First-principles data

r2SCAN, for the best-conducting or the mean polarisation predicts that TiCuIn (Cmcm) (remark: above a zero of ε1 at 1.09 eV that is too damped to count) has an energy of the lowest plasmon for the best-conducting or the mean polarisation of 13.51 eV.